Task: estimate the TASK result for SnV4O12 (C2/c).
Answer: computed VBM–CBM gap 2.93 eV

Task: estimate the DFT (r2SCAN) result for Sc2InTe (R-3m).
Answer: formation energy -0.82 eV atom⁻¹

Task: estimate the DFT (r2SCAN) result for the (132) surface of Dy3CuO (Cmcm).
Answer: electron work function 2.88 eV

Task: estimate the r2SCAN+rVV10 result for In2Te3 (Imm2).
Answer: formation energy -0.41 eV atom⁻¹
In the lab, In2Te3 (cubic, F-43m) shows a formation enthalpy of -191.6 kJ/mol (298 K).

Task: estimate the DFT (r2SCAN) result for Ca4GeO6 (R-3c).
Answer: formation energy -2.87 eV atom⁻¹

Q: What does DFT (r2SCAN) give for Zr3WN6 (Cmc21)?
A: The lattice thermal conductivity along the most conductive direction at room temperature (BTE, r2SCAN) is 7.74 W m-1 K-1.

Q: What does r2SCAN+D4 give for the (0001) AuGeTe surface (P-3m1)?
A: The electron work function is 4.78 eV.

Q: What does an independent-particle absorption spectrum (r2SCAN, shifted to HSE06's gap) give for Pr2O2Te (I4/mmm) (gap: HSE06, wavelength: 589, thickness: 500) (remark: 4f levels left out)?
A: The computed absorption onset relative to the band gap is 0.62 eV, the real part of the complex refractive index at 589 nm is 2.65 and the optical anisotropy Δn (589 nm) is 0.269.

Task: estimate the DFT (r2SCAN) result for the (100) K2CuAs surface (Cmcm).
Answer: surface formation energy 0.28 J/m²

Q: What does DFT (r2SCAN) give for the (211) ScAu surface (Pm-3m)?
A: The surface formation energy is 1.31 J/m².

Task: estimate the linear response in r2SCAN result for Li2AgGa2 (R-3m).
Answer: dimensionless e-ph coupling constant 0.45

Task: estimate the DFT (r2SCAN) result for the (110) Y2CuGe4O12 surface (P-1).
Answer: surface formation energy 0.80 J/m²

Task: estimate the DFT (r2SCAN) result for PtZnGe (Pnma).
Answer: hardening of the highest Raman-active phonon for 1% linear compression 13.8 cm⁻¹

Q: What does r2SCAN+rVV10 give for the (10-13) Ti3NbAl2 surface (P-3m1)?
A: The surface formation energy is 2.39 J/m².

Task: estimate the DFT (r2SCAN) result for Ti4Rh7Ge6 (Im-3m).
Answer: net spin moment 0.00 Bohr magnetons per atom

Q: What does DFT (r2SCAN) give for HfP (Fm-3m)?
A: The shear modulus G is 88 GPa and the Young's modulus is 220 GPa.

Task: estimate the r2SCAN+rVV10 result for the (113) HoZnIn5 surface (P4/mmm).
Answer: electron work function 4.09 eV

Q: What does DFT (r2SCAN) give for ZrVGe (I4/mmm)?
A: The max. atomic moment is 1.31 Bohr magnetons, the magnetization is 0.00 T, the absolute DOS spin polarization at EF is 0.00 % and the energy of the lowest non-ferromagnetic order relative to the ferromagnetic state is -50 meV per magnetic atom.

Q: What does r2SCAN, from the optical spectrum give for HoCoSn (Pnma)?
A: The plasma frequency ωp of the free electrons is 1.64 eV.

Q: What does DFT (r2SCAN) give for MgCdSe2 (Pna21)?
A: The density is 4.44 g cm⁻³ and the crystal binding energy relative to isolated atoms is 3.08 eV atom⁻¹.

Task: estimate the r2SCAN+rVV10 result for the (0001) In6MoO12 surface (R-3).
Answer: ionization potential (IP) 7.15 eV

Q: What does r2SCAN+U give for ErMnO3 (Pnma)?
A: The shear modulus G is 80 GPa and the Young's modulus is 209 GPa.

Task: estimate the DFT (r2SCAN) result for Zn3InAlO6 (R3m).
Answer: density 5.72 g cm⁻³, ΔE vs. competing phases 34 meV atom⁻¹ and crystal binding energy relative to isolated atoms 4.53 eV atom⁻¹

Task: estimate the DFT (r2SCAN) result for the (11-20) Ca3IrO6 surface (R-3) (remark: perhaps lowered by a distortion).
Answer: surface formation energy 1.42 J/m²